DFT results

Compound  Symmetry  Method  V/N [A^3/atom]
Mn2VGe  Fm-3m  r²SCAN  13.9
trigonal Sb4As2Te3  P-3m1, trigonal  r2SCAN+rVV10  28.8